First-principles data

According to r2SCAN, the rock-salt silver(I) chloride(001) surface (13.6 Å thin film) has a nearest-neighbor distance averaged over all atoms of 2.748 Å, a distance between the top and bottom atomic planes of the slab of 11.26 Å and a min. internuclear distance of 2.716 Å.